Computed values

Formula; Space group; Case; Method; Remark; Result
quartz (silicon dioxide); No. 154; nearest-neighbor v_Si–H_i pair, total magnetic moment 1 μB for q = -2 and 0 μB for q = -3, metastable configuration at q = -3; DD-r2SCAN; "one charge is never the lowest (negative U); an unsure charge correction; the carrier changes its orbital on the way; one vibration describes it poorly; such barriers missed their lab check, and real ones can be far lower"; "classical capture barrier from the configuration-coordinate curves (electron capture at charge -2) 0.05 eV; Marcus capture barrier (electron capture at charge -2) 0.06 eV"
sapphire (aluminium oxide); -; Fe_i, spin-polarized, total moment 1 μB at charge state -1 and 2 μB at charge state -2; HSE; "one charge is never the lowest (negative U); the spin is unsure; a lower electronic state was found; the carrier changes its orbital on the way; one vibration describes it poorly; from an extrapolated curve; such barriers missed their lab check, and real ones can be far lower"; "classical capture barrier from the configuration-coordinate curves (electron capture at charge -1) 0.57 eV; Marcus capture barrier (electron capture at charge -1) 0.17 eV"
β-Si3N4; P63/m; Si on N's site next to interstitial H, on the N site with 3 Si neighbours at a mean 1.74 Å, net spin 1 μB at charge -1 and 0 μB at charge -2, in a metastable form at charge -2; r²SCAN; "one charge is never the lowest (negative U); the pair isn't bound at some charges; such barriers missed their lab check, and real ones can be far lower"; "classical capture barrier from the configuration-coordinate curves (electron capture at charge -1) 0.01 eV; Marcus capture barrier (electron capture at charge -1) 0.01 eV; Marcus capture barrier (hole capture at charge -2) 1.80 eV"
m-zirconium oxide; -; Ba_Zr, spin-polarized, total moment 1 μB at charge state -1 and 0 μB at charge state -2; DD-r2SCAN; "one charge is never the lowest (negative U); such barriers missed their lab check, and real ones can be far lower"; "classical capture barrier from the configuration-coordinate curves (electron capture at charge -1) 0.84 eV; Marcus capture barrier (electron capture at charge -1) 1.18 eV"
AlN (aluminum nitride); -; Au_Al, spin-polarized, total moment 1 μB at charge state -1 and 0 μB at charge state -2; HSE; "the carrier changes its orbital on the way; such barriers missed their lab check, and real ones can be far lower"; "classical capture barrier from the configuration-coordinate curves (electron capture at charge -1) 1.85 eV; Marcus capture barrier (electron capture at charge -1) 1.72 eV; Marcus capture barrier (hole capture at charge -2) 1.54 eV"
monoclinic hafnium dioxide; -; nearest-neighbor Ta_Hf–H_i pair, total magnetic moment 1 μB for q = +1 and 0 μB for q = 0, metastable configuration at q = +1; DD-r2SCAN; "one charge is never the lowest (negative U); a lower electronic state was found; the carrier changes its orbital on the way; one vibration describes it poorly; the host also self-traps holes; such barriers missed their lab check, and real ones can be far lower"; "classical capture barrier from the configuration-coordinate curves (hole capture at charge 0) 0.55 eV; Marcus capture barrier (hole capture at charge 0) 0.03 eV"
ZnO (zinc(II) oxide); -; nearest-neighbor Ga_Zn–v_O pair, spin-polarized, total moment 1 μB at charge state +2 and 0 μB at charge state +1; HISS; "one charge is never the lowest (negative U); the pair isn't bound at some charges; such barriers missed their lab check, and real ones can be far lower"; "classical capture barrier from the configuration-coordinate curves (electron capture at charge +2) 0.19 eV; Marcus capture barrier (electron capture at charge +2) 0.10 eV; classical capture barrier from the configuration-coordinate curves (hole capture at charge +1) 0.01 eV; Marcus capture barrier (hole capture at charge +1) 0.01 eV"
CdTe (cadmium telluride); -; Ni_Cd, spin-polarized, total moment 2 μB at charge state 0 and 1 μB at charge state -1; DD-r2SCAN; "from an extrapolated curve; such barriers missed their lab check, and real ones can be far lower"; classical capture barrier from the configuration-coordinate curves (hole capture at charge -1) 2.16 eV
Si (silicon); -; nearest-neighbor Ge_Si–N_Si pair, spin-polarized, total moment 0 μB at charge state +1 and 1 μB at charge state 0; DD-r2SCAN; "the carrier changes its orbital on the way; such barriers missed their lab check, and real ones can be far lower"; classical capture barrier from the configuration-coordinate curves (hole capture at charge 0) 0.00 eV
rhombohedral LaAlO3; R-3c; Fe on Al's site, net spin 5 μB at charge 0 and 4 μB at charge -1; HSE; "from an extrapolated curve; such barriers missed their lab check, and real ones can be far lower"; classical capture barrier from the configuration-coordinate curves (electron capture at charge 0) 0.16 eV
InGaZnO4 (IGZO); No. 10; nearest-neighbor Ga_Zn–v_In pair, cations ordered, In site, first shell of 6 O with mean distance 2.19 Å, m_tot = 1 μB at q = +1 and 2 μB at q = 0, metastable (not lowest-energy) state at q = +1; HISS; "may be a broken-symmetry spin state; one charge is never the lowest (negative U); the same atoms are lower as another defect; the carrier's state changes on the way, so the curve is extrapolated; from an extrapolated curve; such barriers missed their lab check, and real ones can be far lower"; classical capture barrier from the configuration-coordinate curves (electron capture at charge +1) 0.32 eV
GaAs (gallium(III) arsenide); -; nearest-neighbor Te_As–v_As pair, spin-polarized, total moment 0 μB at charge state +2 and 1 μB at charge state +1; r²SCAN; "one charge is never the lowest (negative U); one vibration describes it poorly; from an extrapolated curve; such barriers missed their lab check, and real ones can be far lower"; classical capture barrier from the configuration-coordinate curves (electron capture at charge +2) 0.02 eV
tungstenite (tungsten disulphide); No. 194; Cl_S, spin-polarized, total moment 0 μB at charge state +1 and 1 μB at charge state 0; DD-r2SCAN; such barriers missed their lab check, and real ones can be far lower; classical capture barrier from the configuration-coordinate curves (hole capture at charge 0) 0.44 eV
anatase titania; No. 141; Co_Ti, spin-polarized, total moment 4 μB at charge state -1 and 3 μB at charge state -2; HSE; "the host also self-traps holes; from an extrapolated curve; such barriers missed their lab check, and real ones can be far lower"; classical capture barrier from the configuration-coordinate curves (hole capture at charge -2) 0.59 eV
ZnTe; F-43m; Ni on Zn's site, net spin 2 μB at charge 0 and 1 μB at charge -1; r²SCAN; such barriers missed their lab check, and real ones can be far lower; "classical capture barrier from the configuration-coordinate curves (electron capture at charge 0) 1.24 eV; Marcus capture barrier (electron capture at charge 0) 1.01 eV; Marcus capture barrier (hole capture at charge -1) 0.97 eV"
HfZrO4 (HZO); No. 7; nearest-neighbor Ta_Hf–H_i pair, spin-polarized, total moment 0 μB at charge state +2 and 1 μB at charge state +1; HISS; "one charge is never the lowest (negative U); the pair isn't bound at some charges; from an extrapolated curve; such barriers missed their lab check, and real ones can be far lower"; classical capture barrier from the configuration-coordinate curves (electron capture at charge +2) 0.08 eV